DFT results

crystal & symmetry & case & functional & (0001) out-of-plane strain [%] \\
\hline
Ge3Si5 & P3m1 & -3% biaxial strain in the (0001) plane & DFT (PBE) & 1.006 \\